DFT results

| formula | system | method | remark | result |
|---|---|---|---|---|
| (OH + H)/Ge(100)-(2×1) (one pair per dimer, all OH on one side of the row) | surface Ge atom (bonded to H and 3 Ge; 1.6 Å below the surface's top heavy atom; one of 4 alike) | PBEsol ΔSCF on r2SCAN+rVV10 geometries | a 3p hole stands in for the 3d one | Ge 3d5/2 BE (vs. E_vac, one-point calibration to experiment) 33.94 eV; Ge 3d5/2 core-level shift with respect to the substrate line 0.07 eV |
| Si0.5Ge0.5(100)-(2×1) with the dangling bond of every dimer atom saturated by one H | surface Ge atom (bonded to 3 Si, and to Mo of the adsorbate; level with the adsorbate-free surface's top heavy atom) beside reacted MoO2Cl2 (split into Cl2HMoO (with H from the slab, on Ge) and O (on Si)), coverage 0.82 per nm² | PBEsol ΔSCF on r2SCAN+rVV10 geometries | its lab check passed, but had no case like this; one random arrangement of the alloy; a 3p hole stands in for the 3d one; other products may be lower | Ge 3d5/2 binding energy (referenced to the vacuum level of the adsorbate-free surface, calibrated to one measured line) 33.80 eV; Ge 3d5/2 core-level shift with respect to the substrate line 0.12 eV |